DFT results

HfCd (No. 129), r2SCAN-relaxed structure
functional: LAK + Boltzmann transport with a constant mean free path
remark: not checked against measurements
transverse orbital magnetoresistance Δρ/ρ (averaged over three axes, with field times mean free path at 100 T nm): 0.91 %
transverse orbital magnetoresistance Δρ/ρ (averaged over three axes, with field times mean free path at 1000 T nm): 41 %
longitudinal orbital magnetoresistance Δρ/ρ (averaged over three axes, with field times mean free path at 100 T nm): 0.56 %
longitudinal orbital magnetoresistance Δρ/ρ (averaged over three axes, with field times mean free path at 1000 T nm): 19 %

Sc9Ni5Ge8 (Immm), r2SCAN structure, axes a < b < c
functional: r2SCAN + spin-orbit coupling + Boltzmann transport with a constant mean free path
remark: not checked against measurements
transverse orbital magnetoresistance Δρ/ρ (averaged over three axes, with field times mean free path at 100 T nm): 2.3 %
transverse orbital magnetoresistance Δρ/ρ (averaged over three axes, with field times mean free path at 1000 T nm): 64 %
longitudinal orbital magnetoresistance Δρ/ρ (averaged over three axes, with field times mean free path at 100 T nm): 1.0 %
longitudinal orbital magnetoresistance Δρ/ρ (averaged over three axes, with field times mean free path at 1000 T nm): 22 %

LaIrP (I41md), r2SCAN structure
functional: r2SCAN + spin-orbit coupling + Boltzmann transport with a constant mean free path
remark: not checked against measurements
transverse orbital magnetoresistance Δρ/ρ (averaged over three axes, with field times mean free path at 100 T nm): 2.2 %
transverse orbital magnetoresistance Δρ/ρ (averaged over three axes, with field times mean free path at 1000 T nm): 51 %
longitudinal orbital magnetoresistance Δρ/ρ (averaged over three axes, with field times mean free path at 100 T nm): 0.64 %
longitudinal orbital magnetoresistance Δρ/ρ (averaged over three axes, with field times mean free path at 1000 T nm): 11 %

Mo3Ir (Pm-3n), r2SCAN structure
functional: LAK + Boltzmann transport with a constant mean free path
remark: not checked against measurements; the lattice has imaginary phonons at 295 K in one or more functionals
transverse orbital magnetoresistance Δρ/ρ (averaged over three axes, with field times mean free path at 100 T nm): 4.4 %
transverse orbital magnetoresistance Δρ/ρ (averaged over three axes, with field times mean free path at 1000 T nm): 73 %
longitudinal orbital magnetoresistance Δρ/ρ (averaged over three axes, with field times mean free path at 100 T nm): 2.0 %
longitudinal orbital magnetoresistance Δρ/ρ (averaged over three axes, with field times mean free path at 1000 T nm): 21 %

cubic perovskite ScRh3B, r2SCAN-relaxed structure
functional: HSE06 + Boltzmann transport with a constant mean free path
remark: not checked against measurements
transverse orbital magnetoresistance Δρ/ρ (averaged over three axes, with field times mean free path at 100 T nm): 0.99 %
transverse orbital magnetoresistance Δρ/ρ (averaged over three axes, with field times mean free path at 1000 T nm): 24 %
longitudinal orbital magnetoresistance Δρ/ρ (averaged over three axes, with field times mean free path at 100 T nm): 0.92 %
longitudinal orbital magnetoresistance Δρ/ρ (averaged over three axes, with field times mean free path at 1000 T nm): 23 %

antiperovskite Y3InC, r2SCAN-relaxed structure
functional: HSE06 + Boltzmann transport with a constant mean free path
remark: not checked against measurements; its Fermi surface is small, so slight doping could change this greatly
transverse orbital magnetoresistance Δρ/ρ (averaged over three axes, with field times mean free path at 100 T nm): 6.8 %
transverse orbital magnetoresistance Δρ/ρ (averaged over three axes, with field times mean free path at 1000 T nm): 240 %
longitudinal orbital magnetoresistance Δρ/ρ (averaged over three axes, with field times mean free path at 100 T nm): 1.6 %
longitudinal orbital magnetoresistance Δρ/ρ (averaged over three axes, with field times mean free path at 1000 T nm): 12 %

LaPdGa6 (No. 123), r2SCAN-relaxed structure
functional: LAK + Boltzmann transport with a constant mean free path
remark: not checked against measurements
transverse orbital magnetoresistance Δρ/ρ (averaged over three axes, with field times mean free path at 100 T nm): 4.2 %
transverse orbital magnetoresistance Δρ/ρ (averaged over three axes, with field times mean free path at 1000 T nm): 89 %
longitudinal orbital magnetoresistance Δρ/ρ (averaged over three axes, with field times mean free path at 100 T nm): 2.1 %
longitudinal orbital magnetoresistance Δρ/ρ (averaged over three axes, with field times mean free path at 1000 T nm): 27 %

LaRuSi3 (No. 107), r2SCAN-relaxed structure
functional: LAK + Boltzmann transport with a constant mean free path
remark: not checked against measurements
transverse orbital magnetoresistance Δρ/ρ (averaged over three axes, with field times mean free path at 100 T nm): 0.52 %
transverse orbital magnetoresistance Δρ/ρ (averaged over three axes, with field times mean free path at 1000 T nm): 22 %
longitudinal orbital magnetoresistance Δρ/ρ (averaged over three axes, with field times mean free path at 100 T nm): 0.13 %
longitudinal orbital magnetoresistance Δρ/ρ (averaged over three axes, with field times mean free path at 1000 T nm): 4.7 %

Sr2Au6Zn3 (R-3c), r2SCAN structure
functional: r2SCAN + spin-orbit coupling + Boltzmann transport with a constant mean free path
remark: not checked against measurements
transverse orbital magnetoresistance Δρ/ρ (averaged over three axes, with field times mean free path at 100 T nm): 5.6 %
transverse orbital magnetoresistance Δρ/ρ (averaged over three axes, with field times mean free path at 1000 T nm): 110 %
longitudinal orbital magnetoresistance Δρ/ρ (averaged over three axes, with field times mean free path at 100 T nm): 3.2 %
longitudinal orbital magnetoresistance Δρ/ρ (averaged over three axes, with field times mean free path at 1000 T nm): 49 %

LaIr3B2 (P6/mmm), r2SCAN structure
functional: r2SCAN + spin-orbit coupling + Boltzmann transport with a constant mean free path
remark: not checked against measurements
transverse orbital magnetoresistance Δρ/ρ (averaged over three axes, with field times mean free path at 100 T nm): 1.3 %
transverse orbital magnetoresistance Δρ/ρ (averaged over three axes, with field times mean free path at 1000 T nm): 48 %
longitudinal orbital magnetoresistance Δρ/ρ (averaged over three axes, with field times mean free path at 100 T nm): 0.50 %
longitudinal orbital magnetoresistance Δρ/ρ (averaged over three axes, with field times mean free path at 1000 T nm): 11 %

MgNiGe (No. 62), r2SCAN-relaxed structure, b < a < c
functional: PBEsol + Boltzmann transport with a constant mean free path
remark: not checked against measurements
transverse orbital magnetoresistance Δρ/ρ (averaged over three axes, with field times mean free path at 100 T nm): 1.8 %
transverse orbital magnetoresistance Δρ/ρ (averaged over three axes, with field times mean free path at 1000 T nm): 41 %
longitudinal orbital magnetoresistance Δρ/ρ (averaged over three axes, with field times mean free path at 100 T nm): 1.0 %
longitudinal orbital magnetoresistance Δρ/ρ (averaged over three axes, with field times mean free path at 1000 T nm): 17 %

NbRuB (Pmma), r2SCAN structure, axes b < c < a
functional: r2SCAN + Boltzmann transport with a constant mean free path
remark: not checked against measurements
transverse orbital magnetoresistance Δρ/ρ (averaged over three axes, with field times mean free path at 100 T nm): 1.7 %
transverse orbital magnetoresistance Δρ/ρ (averaged over three axes, with field times mean free path at 1000 T nm): 54 %
longitudinal orbital magnetoresistance Δρ/ρ (averaged over three axes, with field times mean free path at 100 T nm): 0.69 %
longitudinal orbital magnetoresistance Δρ/ρ (averaged over three axes, with field times mean free path at 1000 T nm): 12 %

ZrRhSn (No. 189), r2SCAN-relaxed structure
functional: r2SCAN + Boltzmann transport with a constant mean free path
remark: not checked against measurements
transverse orbital magnetoresistance Δρ/ρ (averaged over three axes, with field times mean free path at 100 T nm): 0.73 %
transverse orbital magnetoresistance Δρ/ρ (averaged over three axes, with field times mean free path at 1000 T nm): 31 %
longitudinal orbital magnetoresistance Δρ/ρ (averaged over three axes, with field times mean free path at 100 T nm): 0.39 %
longitudinal orbital magnetoresistance Δρ/ρ (averaged over three axes, with field times mean free path at 1000 T nm): 11 %

CuAu-type LiBi, r2SCAN-relaxed structure
functional: HSE06 + Boltzmann transport with a constant mean free path
remark: not checked against measurements
transverse orbital magnetoresistance Δρ/ρ (averaged over three axes, with field times mean free path at 100 T nm): 1.1 %
transverse orbital magnetoresistance Δρ/ρ (averaged over three axes, with field times mean free path at 1000 T nm): 28 %
longitudinal orbital magnetoresistance Δρ/ρ (averaged over three axes, with field times mean free path at 100 T nm): 0.23 %
longitudinal orbital magnetoresistance Δρ/ρ (averaged over three axes, with field times mean free path at 1000 T nm): 5.6 %

LiMgAuSn (No. 216), r2SCAN-relaxed structure
functional: PBEsol + Boltzmann transport with a constant mean free path
remark: not checked against measurements; the lattice has imaginary phonons at 295 K in one or more functionals
transverse orbital magnetoresistance Δρ/ρ (averaged over three axes, with field times mean free path at 100 T nm): 2.4 %
transverse orbital magnetoresistance Δρ/ρ (averaged over three axes, with field times mean free path at 1000 T nm): 66 %
longitudinal orbital magnetoresistance Δρ/ρ (averaged over three axes, with field times mean free path at 100 T nm): 2.4 %
longitudinal orbital magnetoresistance Δρ/ρ (averaged over three axes, with field times mean free path at 1000 T nm): 29 %

Y5Al3C4 (P4/mbm), r2SCAN structure
functional: PBEsol + Boltzmann transport with a constant mean free path
remark: not checked against measurements
transverse orbital magnetoresistance Δρ/ρ (averaged over three axes, with field times mean free path at 100 T nm): 1.6 %
transverse orbital magnetoresistance Δρ/ρ (averaged over three axes, with field times mean free path at 1000 T nm): 47 %
longitudinal orbital magnetoresistance Δρ/ρ (averaged over three axes, with field times mean free path at 100 T nm): 0.53 %
longitudinal orbital magnetoresistance Δρ/ρ (averaged over three axes, with field times mean free path at 1000 T nm): 10 %

SrTl2 (No. 194), r2SCAN-relaxed structure
functional: r2SCAN + Boltzmann transport with a constant mean free path
remark: not checked against measurements
transverse orbital magnetoresistance Δρ/ρ (averaged over three axes, with field times mean free path at 100 T nm): 4.6 %
transverse orbital magnetoresistance Δρ/ρ (averaged over three axes, with field times mean free path at 1000 T nm): 140 %
longitudinal orbital magnetoresistance Δρ/ρ (averaged over three axes, with field times mean free path at 100 T nm): 2.0 %
longitudinal orbital magnetoresistance Δρ/ρ (averaged over three axes, with field times mean free path at 1000 T nm): 25 %

Re3N (No. 187), r2SCAN-relaxed structure
functional: PBEsol + Boltzmann transport with a constant mean free path
remark: not checked against measurements
transverse orbital magnetoresistance Δρ/ρ (averaged over three axes, with field times mean free path at 100 T nm): 0.18 %
transverse orbital magnetoresistance Δρ/ρ (averaged over three axes, with field times mean free path at 1000 T nm): 8.8 %
longitudinal orbital magnetoresistance Δρ/ρ (averaged over three axes, with field times mean free path at 100 T nm): 0.049 %
longitudinal orbital magnetoresistance Δρ/ρ (averaged over three axes, with field times mean free path at 1000 T nm): 2.3 %

WAs2 (No. 12), crystal structure from r²SCAN, cell edges b, c, a in order of increasing length
functional: r2SCAN + Boltzmann transport with a constant mean free path
remark: not checked against measurements
transverse orbital magnetoresistance Δρ/ρ (averaged over three axes, with field times mean free path at 100 T nm): 1.3 %
transverse orbital magnetoresistance Δρ/ρ (averaged over three axes, with field times mean free path at 1000 T nm): 48 %
longitudinal orbital magnetoresistance Δρ/ρ (averaged over three axes, with field times mean free path at 100 T nm): 0.71 %
longitudinal orbital magnetoresistance Δρ/ρ (averaged over three axes, with field times mean free path at 1000 T nm): 22 %

Nb3AsTe3 (No. 176), r2SCAN-relaxed structure
functional: LAK + Boltzmann transport with a constant mean free path
remark: not checked against measurements
transverse orbital magnetoresistance Δρ/ρ (averaged over three axes, with field times mean free path at 100 T nm): 4.0 %
transverse orbital magnetoresistance Δρ/ρ (averaged over three axes, with field times mean free path at 1000 T nm): 110 %
longitudinal orbital magnetoresistance Δρ/ρ (averaged over three axes, with field times mean free path at 100 T nm): 1.9 %
longitudinal orbital magnetoresistance Δρ/ρ (averaged over three axes, with field times mean free path at 1000 T nm): 37 %

La3Pt4Zn4 (Immm), r2SCAN structure, axes a < b < c
functional: r2SCAN + Boltzmann transport with a constant mean free path
remark: not checked against measurements
transverse orbital magnetoresistance Δρ/ρ (averaged over three axes, with field times mean free path at 100 T nm): 3.0 %
transverse orbital magnetoresistance Δρ/ρ (averaged over three axes, with field times mean free path at 1000 T nm): 62 %
longitudinal orbital magnetoresistance Δρ/ρ (averaged over three axes, with field times mean free path at 100 T nm): 1.6 %
longitudinal orbital magnetoresistance Δρ/ρ (averaged over three axes, with field times mean free path at 1000 T nm): 23 %

BaCu2Ga (No. 166), r2SCAN-relaxed structure
functional: r2SCAN + spin-orbit coupling + Boltzmann transport with a constant mean free path
remark: not checked against measurements
transverse orbital magnetoresistance Δρ/ρ (averaged over three axes, with field times mean free path at 100 T nm): 1.3 %
transverse orbital magnetoresistance Δρ/ρ (averaged over three axes, with field times mean free path at 1000 T nm): 44 %
longitudinal orbital magnetoresistance Δρ/ρ (averaged over three axes, with field times mean free path at 100 T nm): 0.39 %
longitudinal orbital magnetoresistance Δρ/ρ (averaged over three axes, with field times mean free path at 1000 T nm): 12 %

rock-salt YBi (No. 225), r2SCAN-relaxed structure
functional: LAK + Boltzmann transport with a constant mean free path
remark: not checked against measurements; without dispersion, so weakly bound layers or chains may lie too far apart
transverse orbital magnetoresistance Δρ/ρ (averaged over three axes, with field times mean free path at 100 T nm): 1.6 %
transverse orbital magnetoresistance Δρ/ρ (averaged over three axes, with field times mean free path at 1000 T nm): 89 %
longitudinal orbital magnetoresistance Δρ/ρ (averaged over three axes, with field times mean free path at 100 T nm): 0.10 %
longitudinal orbital magnetoresistance Δρ/ρ (averaged over three axes, with field times mean free path at 1000 T nm): 1.7 %

BaPtIn2 (No. 63), r2SCAN-relaxed structure, a < c < b
functional: PBEsol + Boltzmann transport with a constant mean free path
remark: not checked against measurements
transverse orbital magnetoresistance Δρ/ρ (averaged over three axes, with field times mean free path at 100 T nm): 1.7 %
transverse orbital magnetoresistance Δρ/ρ (averaged over three axes, with field times mean free path at 1000 T nm): 40 %
longitudinal orbital magnetoresistance Δρ/ρ (averaged over three axes, with field times mean free path at 100 T nm): 0.57 %
longitudinal orbital magnetoresistance Δρ/ρ (averaged over three axes, with field times mean free path at 1000 T nm): 13 %